Simulation summary

free-standing HfO2 slab (parent phase: monoclinic P21/c, orientation: (001), cation layers: 6), bare / LDA on r2SCAN+rVV10 geometries (remark: not checked against measurements) / γ_surf (mean of both faces): 1.99 J/m² / energy measured from that of the bulk P21/c monoclinic structure: 545.2 meV per cation / magnitude of the vacuum-level step across the film: 0.00 eV
free-standing ZrO2 slab (parent phase: monoclinic P21/c, orientation: (-111), cation layers: 3), with 4 H2O taken up on each face per 44 Å² cell / r2SCAN+rVV10 (remark: this method missed its lab check) / γ_surf (mean of both faces, relative to the crystal and free H2O at 0 K): -0.39 J/m² / ΔE per adsorbed H2O with respect to the clean film (negative when adsorption is favored): -1.214 eV
a free-standing (100) film of 6 cation layers cut from polar orthorhombic (Pca21) Hf0.5Zr0.5O2, polar axis c, Hf and Zr in alternate planes, with 2 HCl taken up on each face per 26 Å² cell / PBEsol on r2SCAN+rVV10 geometries (remark: not checked against measurements) / γ_surf (mean of both faces, relative to the crystal and free HCl at 0 K): -0.08 J/m² / total energy referenced to the bulk monoclinic (P21/c) crystal and isolated HCl molecules at T = 0 K: 34.4 meV per cation / bulk energy of the parent phase with respect to monoclinic P21/c bulk: 55.2 meV per cation / ΔE per adsorbed HCl with respect to the clean film (negative when adsorption is favored): -1.291 eV